* Gd/AlGaAs2(001): r²SCAN with HSE06 band edges (remark: this method failed a lab check: a barrier's change between two contacts on one III–V crystal; this method failed a lab check: a barrier's change between two nitrides or other such compounds on Si or Ge; 4f levels left out) n-type barrier height 0.471 eV, p-type barrier height 1.27 eV